Simulation summary

crystal; symmetry; system; theory; largest on-site spin moment [μB]
Cs2MgMnCl6; I4/mmm; -; r²SCAN; 4.591
Ag2Cu3F8; C2/m, #12; (1 1 0) slab, 15.3 Å thick film; r²SCAN+rVV10; 0.774